Simulation summary

We ran PBEsol + Landauer transport on Ni substituting for Al at the Σ5 (210)[001] symmetric tilt grain boundary in CsCl-type NiAl (2.73 solute atoms per nm²) (remark: the same calculation in r2SCAN missed its lab check on pure metals' clean boundaries; may not be converged) and found that its increase in resistance-area product over the clean boundary is 0.179 fΩ m², its specific resistance is 0.962 fΩ m², its mean reflection coefficient for electrons is 49.6 % and its Landauer G/A is 0.5155 ×10¹⁵ S/m². We ran PBEsol + Landauer transport on Sc at the Σ5 (210)[001] symmetric tilt grain boundary of Cu (fcc) (substitutional solute on the Cu site, 1.17 atoms nm⁻²) (remark: the same calculation in r2SCAN missed its lab check on pure metals' clean boundaries; the solute changed the boundary's structure; may not be converged) and found that its increase in resistance-area product over the clean boundary is 0.086 fΩ m², its specific resistance is 0.225 fΩ m², its mean reflection coefficient for electrons is 20.7 % and its Landauer G/A is 0.9196 ×10¹⁵ S/m². When O at the Σ3 (111)[1-10] symmetric tilt grain boundary in bcc W (interstitial, 5.75 solute atoms per nm²) is calculated with LAK + Landauer transport (remark: the same calculation in r2SCAN missed its lab check on pure metals' clean boundaries; the functionals differ widely on the added resistance; may not be converged), the increase in resistance-area product over the clean boundary is -0.25 fΩ m², the specific resistance is 1.42 fΩ m², the mean reflection coefficient for electrons is 51.2 % and the Landauer G/A is 0.3601 ×10¹⁵ S/m². When Co at the Σ7 (321)[-111] symmetric tilt grain boundary in fcc Rh (substituting for Rh, 1.23 solute atoms per nm²) is calculated with r2SCAN + Landauer transport (remark: this method missed its lab check on pure metals' clean boundaries; what a magnetic solute adds depends strongly on the functional; may not be converged), the increase in resistance-area product over the clean boundary is -0.001 fΩ m², the specific resistance is 0.502 fΩ m², the mean reflection coefficient for electrons is 53.7 % and the Landauer G/A is 1.069 ×10¹⁵ S/m². We ran PBEsol + Landauer transport on Ti at the Σ7 (21-30) symmetric tilt boundary about [0001] in hcp Ru (substitutional solute on the Ru site, 1.64 atoms nm⁻²) (remark: the same calculation in r2SCAN missed its lab check on pure metals' clean boundaries; may not be converged) and found that its increase in resistance-area product over the clean boundary is 0.083 fΩ m², its specific resistance is 0.662 fΩ m², its mean reflection coefficient for electrons is 49.1 % and its Landauer G/A is 0.7422 ×10¹⁵ S/m². We ran PBEsol + Landauer transport on S substituting for Ru at the Σ3 (112)[1-10] symmetric tilt grain boundary in CsCl-type RuAl (1.15 solute atoms per nm²) (remark: the same calculation in r2SCAN missed its lab check on pure metals' clean boundaries; may not be converged) and found that its increase in resistance-area product over the clean boundary is 0.248 fΩ m², its specific resistance is 0.870 fΩ m², its mean reflection coefficient for electrons is 54.3 % and its Landauer G/A is 0.6237 ×10¹⁵ S/m². We ran r2SCAN + Landauer transport on copper incorporated on the silicon sublattice at the [1-10]-axis (112) symmetric tilt grain boundary of C11b-phase MoSi2 (1.22 at/nm² of solute) (remark: this method missed its lab check on pure metals' clean boundaries; may not be converged; sensitive to the cell, as the crystal has few channels) and found that its increase in resistance-area product over the clean boundary is 14.9 fΩ m², its specific resistance is 29.8 fΩ m², its mean reflection coefficient for electrons is 79.4 % and its Landauer G/A is 0.02669 ×10¹⁵ S/m². We ran PBEsol + Landauer transport on Ag substituting for Ni at the (110) twin boundary in MnP-type NiSi (2.94 solute atoms per nm²) (remark: the same calculation in r2SCAN missed its lab check on pure metals' clean boundaries; may not be converged) and found that its increase in resistance-area product over the clean boundary is 0.020 fΩ m², its specific resistance is 1.17 fΩ m², its mean reflection coefficient for electrons is 41.9 % and its Landauer G/A is 0.3582 ×10¹⁵ S/m².